Simulation summary

RPBE ΔSCF on r²SCAN+rVV10 geometries run on clean (110) surface of molybdenum, C atom (in CH3; bonded to 3 H, and to 3 Mo of the surface) of reacted HfCp2Me2 (split into C11H13Hf (on Mo) and CH3 (on Mo)), surface coverage 0.89 nm⁻² (remark: not checked against measurements; other products may be lower) finished: core-level C 1s binding-energy shift (relative to C bonded to 3 H and Hf in gaseous HfCp2Me2, after adding the adsorbate-free surface's work function) = 0.38 eV
r²SCAN ΔSCF on r²SCAN+rVV10 geometries run on clean (111) surface of iridium, C atom (bonded to 3 H and N; one of 6 alike) of intact adsorbed SiH(NMe2)3, surface coverage 0.98 nm⁻² (remark: not checked against measurements; at best metastable, as a reacted form is lower) finished: ΔEB(C 1s) relative to gas-phase 3DMAS (C bound to 3 H and N), with Φ of the adsorbate-free surface added to the adsorbate's EB = -0.31 eV, initial-state part of the C 1s shift (relative to C bonded to 3 H and N in gaseous SiH(NMe2)3, after adding the adsorbate-free surface's work function) = 1.78 eV, final-state (screening) part of the C 1s shift (relative to C bonded to 3 H and N in gaseous SiH(NMe2)3, after adding the adsorbate-free surface's work function) = -2.09 eV
PBEsol ΔSCF on r²SCAN+rVV10 geometries run on α-cristobalite SiO2(101) surface with 4.9 single silanol groups per nm², C atom (in C5H13O2Si; bonded to 3 H and O; one of 2 alike) of the adsorbed product of the step O-H* + Si(nPr)(OMe)3 → O-Si(nPr)(OMe)2* + MeOH, surface coverage 0.61 nm⁻² (remark: not checked against measurements; the product may have lower forms) finished: core-level C 1s binding-energy shift (relative to C bonded to 3 H and O in gaseous Si(nPr)(OMe)3) = -0.05 eV
HSE06 ΔSCF run on N-incorporated SiO2 on the polar surfaces of 4H-SiC, C atom (bonded to 4 Si at 1.87 to 1.93 Å; 1.9 Å from the defect's centre; 1.3 Å into the 4H-SiC from the interface at the Si face (0001) of 4H-SiC) at a Si dangling bond (backed by three C) (charge 0; spin moment 1 μB; 0.7 Å into the 4H-SiC from the interface at the Si face (0001) of 4H-SiC) in a stack (remark: atoms' shifts narrowly missed their lab check; one small model of the interface; the mean of any spin-split line) finished: C 1s binding energy minus its average over interior sites of the 4H-SiC without the defect = 0.29 eV